compound  system  theory  remark  lower limit of the base-10 logarithm of the rate of uptake on oxidised TiN relative to that on HfO₂ at 250 °C  upper limit of lg(R_TiN,ox/R_HfO₂) at T = 250 °C
TiN(111) bearing a full monolayer of O on the next N sites, one third of them capped with H, vs. amorphous HfO₂ at 6.7 OH/nm²  initial uptake of MoO2Cl2 after the inhibitor butanethiol (100 Pa; a layer with a one-molecule gap in each cell wherever it stays), precursor partial pressure 10 Pa  transition-state theory on optB88-vdW//r²SCAN+rVV10 (no better than guessing on published processes)  r2SCAN+rVV10 missed its lab check on sticking probabilities; first steps on ideal surfaces, not a film's selectivity; one patch of a glass that a learned potential made; the limits are for a further step that takes 1 s or no time; this approach missed its lab check on selectivity; uptake on oxidised TiN is rough  -1.1  0.1